compound	symmetry	system	theory	⟨dNN⟩ [Å]	extent of the slab's atomic coordinates along the surface normal [Å]	minimum distance between any two atoms [Å]
(112̄0)-oriented Al₂NP surface	R3m	slab thickness = 6.9 Å	DFT-PBEsol	1.972	6.326	1.821
(112̄0)-oriented In₃AsSb₂ surface	P3̄m1	slab thickness = 4.1 Å	DFT-PBEsol	2.711	3.635	2.647